According to MACE-MPA-0 (machine-learned potential), UPtAl (P-62m, No. 189) has a formation energy of -0.68 eV per atom. According to optB88-vdW, PtAuAg2 (R-3m, No. 166) (remark: doubtful: it includes the strain energy of another functional's geometry) has a formation energy of -0.03 eV per atom. At the PBEsol level, HfZr2TiN4 (C2/m, No. 12) shows a formation energy of -1.89 eV per atom. At the vdW-DF-C09 level, V3Ru5 (Pbam, No. 55) (remark: doubtful: it includes the strain energy of another functional's geometry) shows a formation energy of -0.24 eV per atom. According to PET-OMAD-S (machine-learned potential), LaGaAl3 (I4mm, No. 107) has a formation energy of -0.34 eV per atom. According to optPBE-vdW, Zr6GaBi2 (P-62m) (remark: doubtful: it includes the strain energy of another functional's geometry) has a formation energy of -0.42 eV per atom. According to GAM, Ti6Ni3AgAl2 (I4mm) (remark: doubtful: it includes the strain energy of another functional's geometry) has a formation energy of -0.16 eV per atom. At the r²SCAN+rVV10 level, NiIn2 (Fddd, No. 70) shows a formation energy of -0.17 eV per atom. At the PBEsol level, Cd2GeAs4 (Pnma, No. 62) shows a formation energy of -0.05 eV per atom. At the TM level, Cd2HgSeTe2 (Cmc21, No. 36) (remark: doubtful: it includes the strain energy of another functional's geometry) shows a formation energy of -0.28 eV per atom. According to WC, InGa5PAs5 (Cm) has a formation energy of -0.30 eV per atom. At the SCAN+rVV10 level, LaYAg2 (P4/mmm) (remark: doubtful: it includes the strain energy of another functional's geometry) shows a formation energy of -0.36 eV per atom. At the PBEsol level, Mg2Zn3CdSe4Te2 (Cm, No. 8) shows a formation energy of -0.72 eV per atom. According to PBEsol, PtAu (P4/nmm, No. 129) has a formation energy of 0.03 eV per atom. At the r2SCAN level, La2CeSn3Bi6 (C2/m, No. 12) shows a formation energy of -0.53 eV per atom. At the PBEsol level, Ca3Ag2AuPSb2 (Amm2) shows a formation energy of -0.73 eV per atom.